Simulation summary

ωB97X-D3(BJ) predicts that the gas-phase abstraction Ir(acac)(CO)2 + H → Ir(CH3C(O)CHC(CH2)O)(CO)2 + H2 (acac: acetylacetonate) has a ΔS_rxn at 298 K and 1 bar of 18.3 J/(mol K) and a ΣZPE(products) − ΣZPE(reactants) of -8.3 kJ mol⁻¹.

ωB97X-D3(BJ) gives the gas-phase ligand-exchange reaction ScBr3 + AlH(CH3)2 → ScHBr2 + Al(CH3)2Br a ΔS_rxn at 298 K and 1 bar of 14.4 J/(mol K) and a ΣZPE(products) − ΣZPE(reactants) of -2.0 kJ mol⁻¹.

ωB97X-D3(BJ) predicts that the gas-phase ligand exchange RhF6 + SiH2Cl2 → RhHF5 + SiHCl2F (remark: a species has a lower, rearranged form) has a ΔS_rxn at 298 K and 1 bar of 45.9 J/(mol K) and a ΣZPE(products) − ΣZPE(reactants) of -2.3 kJ mol⁻¹.

ωB97X-D3(BJ) gives the gas-phase reaction Si(OCH3)3(CH2CH2CH3) + cyclo[NHSiH2NHSiH2] → Si(OCH3)2(CH2CH2CH3)(cyclo[NSiH2NHSiH2]) + CH3OH (second reactant: a molecular model of a silazane ring of two Si; surface modeled: silicon nitride) (remark: a structure keeps a stray imaginary mode) a ΔS_rxn at 298 K and 1 bar of -8.9 J/(mol K) and a ΣZPE(products) − ΣZPE(reactants) of 0.1 kJ mol⁻¹.

ωB97X-D3(BJ) predicts that the gas-phase reaction HfCpCl3 + Si(OCH3)(OSiH3)3 → Hf(CH3O)Cl3 + Si(OSiH3)3(cyclo[CHCHCHCHCH]) (second reactant: a molecular model of a methoxy group; surface modeled: silica) has a ΔS_rxn at 298 K and 1 bar of -13.5 J/(mol K) and a ΣZPE(products) − ΣZPE(reactants) of -3.9 kJ mol⁻¹.

ωB97X-D3(BJ) predicts that the gas-phase ligand-exchange reaction RhCl3 + AlH3 → RhHCl2 + AlH2Cl (remark: a ground state's spin is unsure) has a ΔS_rxn at 298 K and 1 bar of 30.5 J/(mol K) and a ΣZPE(products) − ΣZPE(reactants) of 3.0 kJ mol⁻¹.

ωB97X-D3(BJ) gives the gas-phase silylation Ru(CH3)Cp(CO)2 + SiH4 → Ru(SiH3)Cp(CO)2 + CH4 a ΔS_rxn at 298 K and 1 bar of -4.0 J/(mol K) and a ΣZPE(products) − ΣZPE(reactants) of 6.2 kJ mol⁻¹.

ωB97X-D3(BJ) gives the gas-phase reaction SiCl(CH3)3 + Si(CH3)(OSiH3)3 → Si(CH3)4 + SiCl(OSiH3)3 (second reactant: a molecular model of a methyl; surface modeled: a low-k organosilicate) a ΔS_rxn at 298 K and 1 bar of 11.1 J/(mol K) and a ΣZPE(products) − ΣZPE(reactants) of -2.0 kJ mol⁻¹.

ωB97X-D3(BJ) predicts that the gas-phase reaction MoO2Br2 + SiH(OSiH3)3 → Mo(OSi(OSiH3)3)(OH)Br2 (second reactant: a molecular model of a hydride; surface modeled: silica) (remark: the new group bends back onto the metal, which a surface may not allow) has a ΔS_rxn at 298 K and 1 bar of -170.3 J/(mol K) and a ΣZPE(products) − ΣZPE(reactants) of 9.3 kJ mol⁻¹.

ωB97X-D3(BJ) predicts that the gas-phase protolysis RhCl3 + CH3OH → Rh(CH3O)Cl2 + HCl (remark: a ground state's spin is unsure) has a ΔS_rxn at 298 K and 1 bar of -14.2 J/(mol K) and a ΣZPE(products) − ΣZPE(reactants) of -9.8 kJ mol⁻¹.

ωB97X-D3(BJ) predicts that the gas-phase oxidative addition RhCp + CH3OH → RhH(CH3O)Cp has a ΔS_rxn at 298 K and 1 bar of -176.0 J/(mol K) and a ΣZPE(products) − ΣZPE(reactants) of -3.9 kJ mol⁻¹.

ωB97X-D3(BJ) gives the gas-phase reaction Al(CH3)3 + Si(OOH)(OSiH3)3 → Al(OOSi(OSiH3)3)(CH3)2 + CH4 (second reactant: a molecular model of a hydroperoxide; surface modeled: silica) (remark: the new group bends back onto the metal, which a surface may not allow) a ΔS_rxn at 298 K and 1 bar of -77.2 J/(mol K) and a ΣZPE(products) − ΣZPE(reactants) of 3.2 kJ mol⁻¹.

ωB97X-D3(BJ) gives the gas-phase ligand-exchange reaction SiH2I2 + SiH2Cl2 → SiHClI2 + SiH3Cl a ΔS_rxn at 298 K and 1 bar of 0.2 J/(mol K) and a ΣZPE(products) − ΣZPE(reactants) of -1.7 kJ mol⁻¹.

ωB97X-D3(BJ) gives the gas-phase reaction MoOCl4 + Si(OOH)(OSiH3)3 → MoO(OOSi(OSiH3)3)Cl3 + HCl (second reactant: a molecular model of a hydroperoxide; surface modeled: silica) (remark: the new group bends back onto the metal, which a surface may not allow) a ΔS_rxn at 298 K and 1 bar of -70.8 J/(mol K) and a ΣZPE(products) − ΣZPE(reactants) of -8.4 kJ mol⁻¹.

ωB97X-D3(BJ) gives the gas-phase oxidative addition RhH(CO)3 + SiH4 → RhH2(SiH3)(CO)3 a ΔS_rxn at 298 K and 1 bar of -143.5 J/(mol K) and a ΣZPE(products) − ΣZPE(reactants) of 9.7 kJ mol⁻¹.

ωB97X-D3(BJ) predicts that the gas-phase protolysis Ir(acac)(cod) + HI → Ir(cod)I + Hacac (Hacac: acetylacetone (enol), acac: acetylacetonate, cod: 1,5-cyclooctadiene) has a ΔS_rxn at 298 K and 1 bar of 55.6 J/(mol K) and a ΣZPE(products) − ΣZPE(reactants) of 11.5 kJ mol⁻¹.

ωB97X-D3(BJ) gives gas-phase abstraction from AlH(CH3)2 by atomic chlorine to form AlH(CH2)(CH3) and HCl a ΔS_rxn at 298 K and 1 bar of 18.5 J/(mol K) and a ΣZPE(products) − ΣZPE(reactants) of -14.2 kJ mol⁻¹.

ωB97X-D3(BJ) predicts that the gas-phase oxidative addition Ru(chd)(CO)2 + HCl → RuH(chd)Cl(CO)2 (chd: 1,3-cyclohexadiene) (remark: the path may end in a higher isomer of the product) has a ΔS_rxn at 298 K and 1 bar of -155.7 J/(mol K) and a ΣZPE(products) − ΣZPE(reactants) of 10.4 kJ mol⁻¹.

ωB97X-D3(BJ) predicts that the gas-phase abstraction MoBr4 + CH3 → MoBr3 + CH3Br has a ΔS_rxn at 298 K and 1 bar of 18.0 J/(mol K) and a ΣZPE(products) − ΣZPE(reactants) of 17.7 kJ mol⁻¹.

ωB97X-D3(BJ) gives the gas-phase reaction Si(CH3)2(N(CH3)2)2 + B(OH)(OSiH3)2 → Si(CH3)2(N(CH3)2)(OB(OSiH3)2) + HN(CH3)2 (second reactant: a molecular model of boron's hydroxyl; surface modeled: silica) a ΔS_rxn at 298 K and 1 bar of -5.8 J/(mol K) and a ΣZPE(products) − ΣZPE(reactants) of 2.0 kJ mol⁻¹.

ωB97X-D3(BJ) gives the gas-phase ligand-exchange reaction MoO2Cl2 + Al(CH3)3 → MoO2(CH3)Cl + Al(CH3)2Cl a ΔS_rxn at 298 K and 1 bar of 11.1 J/(mol K) and a ΣZPE(products) − ΣZPE(reactants) of 1.9 kJ mol⁻¹.

ωB97X-D3(BJ) predicts that the gas-phase oxidative addition RhCl(PF3)2 + SiH4 → RhH(SiH3)Cl(PF3)2 has a ΔS_rxn at 298 K and 1 bar of -131.1 J/(mol K) and a ΣZPE(products) − ΣZPE(reactants) of 5.6 kJ mol⁻¹.

ωB97X-D3(BJ) gives the gas-phase ligand-exchange reaction WCl6 + SiH2I2 → WCl5I + SiH2ClI a ΔS_rxn at 298 K and 1 bar of 21.2 J/(mol K) and a ΣZPE(products) − ΣZPE(reactants) of 0.0 kJ mol⁻¹.

ωB97X-D3(BJ) gives the gas-phase reaction HfCpCl3 + cyclo[NHSiH2NHSiH2] → Hf(cyclo[NSiH2NHSiH2])CpCl2 + HCl (second reactant: a molecular model of a silazane ring of two Si; surface modeled: silicon nitride) (remark: a structure keeps a stray imaginary mode) a ΔS_rxn at 298 K and 1 bar of -28.3 J/(mol K) and a ΣZPE(products) − ΣZPE(reactants) of -10.5 kJ mol⁻¹.

ωB97X-D3(BJ) gives the gas-phase ligand exchange Nb((CH3)3CN)(N(CH3)2)3 + Al(CH3)3 → Nb((CH3)3CN)(N(CH3)2)2(CH3) + Al(N(CH3)2)(CH3)2 a ΔS_rxn at 298 K and 1 bar of 10.8 J/(mol K) and a ΣZPE(products) − ΣZPE(reactants) of 2.2 kJ mol⁻¹.

ωB97X-D3(BJ) gives the reaction of NbBr5 with HCOOH to form Nb(HCOO)Br4 and HBr in the gas phase a ΔS_rxn at 298 K and 1 bar of -18.3 J/(mol K) and a ΣZPE(products) − ΣZPE(reactants) of -11.2 kJ mol⁻¹.

ωB97X-D3(BJ) gives the gas-phase reaction Al(CH3CH(CH3)O)(CH3)2 + Si(OCH3)(OSiH3)3 → Al(CH3CH(CH3)O)(CH3O)(CH3) + Si(CH3)(OSiH3)3 (second reactant: a molecular model of a methoxy group; surface modeled: silica) a ΔS_rxn at 298 K and 1 bar of -35.6 J/(mol K) and a ΣZPE(products) − ΣZPE(reactants) of 4.4 kJ mol⁻¹.

ωB97X-D3(BJ) gives the gas-phase reaction CH3CH2OH + cyclo[OSiH2OSiH2OSiH2] → CH3CH2OSiH2OSiH2OSiH2OH (second reactant: a molecular model of a siloxane ring of three Si; surface modeled: silica) a ΔS_rxn at 298 K and 1 bar of -142.4 J/(mol K) and a ΣZPE(products) − ΣZPE(reactants) of 4.2 kJ mol⁻¹.

ωB97X-D3(BJ) gives the gas-phase reaction Hf(CH3O)(MeCp)2(CH3) + SiH3NHSiH3 → Hf(N(SiH3)2)(CH3O)(MeCp)2 + CH4 (second reactant: a molecular model of an imide bridge; surface modeled: silicon nitride) a ΔS_rxn at 298 K and 1 bar of -72.0 J/(mol K) and a ΣZPE(products) − ΣZPE(reactants) of 3.0 kJ mol⁻¹.

ωB97X-D3(BJ) gives the gas-phase ligand-exchange reaction PtF6 + AlH3 → PtHF5 + AlH2F (remark: a species has a lower, rearranged form) a ΔS_rxn at 298 K and 1 bar of 54.0 J/(mol K) and a ΣZPE(products) − ΣZPE(reactants) of 4.0 kJ mol⁻¹.

ωB97X-D3(BJ) predicts that the gas-phase reaction Al(CH3CH(CH3)O)(CH3)2 + cyclo[OSiH2OSiH2OSiH2OSiH2] → Al(OSiH2OSiH2OSiH2OSiH2OCH(CH3)2)(CH3)2 (second reactant: a molecular model of a siloxane ring of four Si; surface modeled: silica) (remark: the new group bends back onto the metal, which a surface may not allow; the bond is only partly broken in the product) has a ΔS_rxn at 298 K and 1 bar of -223.9 J/(mol K) and a ΣZPE(products) − ΣZPE(reactants) of 10.6 kJ mol⁻¹.

ωB97X-D3(BJ) gives the gas-phase ligand exchange TiCl4 + Al(CH3)3 → Ti(CH3)Cl3 + Al(CH3)2Cl a ΔS_rxn at 298 K and 1 bar of 18.3 J/(mol K) and a ΣZPE(products) − ΣZPE(reactants) of 0.1 kJ mol⁻¹.